DFT results

## thallium plutonium hafnium sulfide Tl3Pu2HfS6 (C2/m)
r2SCAN+rVV10 results
on-site magnetic moment m_Pu: 4.93 Bohr magnetons
on-site magnetic moment m_Hf: 0.09 Bohr magnetons

## Ta2MnFe3 (P63/mmc)
r2SCAN results
on-site magnetic moment m_Mn: 2.60 Bohr magnetons

## lead europium fluoride PbEuF7 (P21)
r2SCAN results
on-site magnetic moment m_Eu: 5.86 Bohr magnetons

## Cs4U3NpS12 (Im-3m)
r2SCAN+rVV10 results
on-site magnetic moment m_Np: 2.91 Bohr magnetons

## sodium barium neptunium chloride NaBaNpCl6 (P-31c)
r2SCAN+U results
on-site magnetic moment m_Np: 3.70 Bohr magnetons

## intermetallic NiPt2Zn (Cmmm)
r2SCAN results
on-site magnetic moment m_Ni: 0.88 Bohr magnetons
on-site magnetic moment m_Pt: 0.17 Bohr magnetons

## CsPuP2O8 (P-3)
r2SCAN results
on-site magnetic moment m_Pu: 2.81 Bohr magnetons

## MnFeCrSe4 (P4122)
r2SCAN results
on-site magnetic moment m_Mn: 4.06 Bohr magnetons
on-site magnetic moment m_Fe: -3.72 Bohr magnetons
on-site magnetic moment m_Cr: 2.98 Bohr magnetons

## thallium mercury neptunium chloride Tl2HgNpCl8 (P2/m)
r2SCAN+rVV10 results
on-site magnetic moment m_Np: 2.86 Bohr magnetons

## barium rhodium hafnium oxide Ba3Rh2HfO9 (P-3m1)
r2SCAN results
on-site magnetic moment m_Rh: 0.49 Bohr magnetons

## intermetallic MgRhPd6 (P4/mmm)
r2SCAN results
on-site magnetic moment m_Rh: 1.15 Bohr magnetons

## Cs3VCl7 (P4/mbm)
r2SCAN+U+rVV10 results
on-site magnetic moment m_V: 0.97 Bohr magnetons

## copper palladium fluoride CuPdF4 (P21/c)
r2SCAN results
on-site magnetic moment m_Cu: 0.71 Bohr magnetons
on-site magnetic moment m_Pd: 0.05 Bohr magnetons

## Na3PuO6H2 (Fdd2)
r2SCAN results
on-site magnetic moment m_Pu: 1.00 Bohr magnetons

## cerium uranium oxide Ce4UO10 (I4/m)
r2SCAN+U results
on-site magnetic moment m_U: 0.89 Bohr magnetons

## intermetallic ScZr2Rh (P4mm)
r2SCAN results
on-site magnetic moment m_Sc: 0.22 Bohr magnetons
on-site magnetic moment m_Rh: 0.04 Bohr magnetons

## intermetallic V3FeRu4 (R-3m)
r2SCAN results
on-site magnetic moment m_Fe: 3.29 Bohr magnetons

## TlSrPuBr6 (P-31c)
r2SCAN+U results
on-site magnetic moment m_Pu: 4.81 Bohr magnetons

## CoPuO4(OH)2 (P-1)
r2SCAN+U results
on-site magnetic moment m_Co: 2.95 Bohr magnetons
on-site magnetic moment m_Pu: 1.16 Bohr magnetons

## Ce2CI2 (R-3m)
r2SCAN+rVV10 results
on-site magnetic moment m_Ce: 0.86 Bohr magnetons
on-site magnetic moment m_C: -0.11 Bohr magnetons

## rubidium potassium zinc fluoride Rb4KZn3F12 (Im-3m)
r2SCAN results
on-site magnetic moment m_Zn: 0.12 Bohr magnetons

## intermetallic Ti4CoNi (P4/mmm)
r2SCAN results
on-site magnetic moment m_Co: 1.23 Bohr magnetons
on-site magnetic moment m_Ni: 0.08 Bohr magnetons

## sodium iron platinum oxide Na4FePtO6 (C2)
r2SCAN+U results
on-site magnetic moment m_Fe: 3.92 Bohr magnetons
on-site magnetic moment m_Pt: -0.25 Bohr magnetons

## TlBaMoF6 (P-31c)
r2SCAN+U results
on-site magnetic moment m_Mo: 1.74 Bohr magnetons

## CaTiVO5 (C2/c)
r2SCAN+U results
on-site magnetic moment m_Ti: 0.05 Bohr magnetons
on-site magnetic moment m_V: 0.70 Bohr magnetons

## PtHgAsO6 (P-31c)
r2SCAN results
on-site magnetic moment m_Hg: 0.04 Bohr magnetons
on-site magnetic moment m_Pt: 0.25 Bohr magnetons
on-site magnetic moment m_O: 0.10 Bohr magnetons

## intermetallic BaSr9Ca2 (P4/mmm)
r2SCAN results
on-site magnetic moment m_Ba: 0.05 Bohr magnetons
on-site magnetic moment m_Ca: 0.07 Bohr magnetons

## intermetallic Co2NiRh (I-4m2)
r2SCAN results
on-site magnetic moment m_Ni: 0.81 Bohr magnetons
on-site magnetic moment m_Rh: 0.93 Bohr magnetons

## intermetallic V4MoRu3 (Pmmm)
r2SCAN results
on-site magnetic moment m_Mo: -0.23 Bohr magnetons

## yttrium actinium neptunium oxide YAcNpO6 (P-31c)
r2SCAN+U results
on-site magnetic moment m_Np: 1.05 Bohr magnetons
on-site magnetic moment m_O: -0.05 Bohr magnetons

## mercury vanadium bromide Hg2V3Br8 (C2/m)
r2SCAN+U+rVV10 results
on-site magnetic moment m_Hg: -0.03 Bohr magnetons

## intermetallic Sc2CrAl3 (P63/mmc)
r2SCAN results
on-site magnetic moment m_Sc: -0.09 Bohr magnetons
on-site magnetic moment m_Cr: 3.15 Bohr magnetons